Simulation summary

Q: What does r2SCAN+rVV10 give for the etch step (*NH)2(*O)Si(OH) + HF(g) + HF(g) → (*NH)2SiF(OH) + *OH + HF(g) (HF breaking the Si-O back bond, with a second HF as the proton's relay) on amorphous Si₂N₂O terminated with 1.7 NH₂, 3.4 OH and 3.4 NH groups per nm² (site: Si, initial bonds: O 1.62 Å, O 1.66 Å, N 1.70 Å, N 1.73 Å, bond broken: 1.66 Å, cell area: 1.18 nm²) (remark: its edge-sharing tetrahedra may be unusually reactive; one patch of a glass that a learned potential made; one site of one small amorphous model; the surface is metastable, as it has a lower form)?
A: The change in zero-point energy from isolated reactants to isolated products is 0.08 eV.

Q: What does RPBE give for Mg(Au)–V(Au) in Au (space group Fm-3m, No. 225) (in the lowest-lying minimum on its diffusion path) (remark: a rival form or path lies close; the same calculation in PBEsol missed its lab check)?
A: The lowest eigenvalue of the elastic dipole tensor (positive for lattice expansion) is -6.3 eV, the intermediate eigenvalue of the elastic dipole tensor (positive for lattice expansion) is -6.2 eV and the elastic dipole tensor, max. principal value (> 0 for expansion) is -6.2 eV.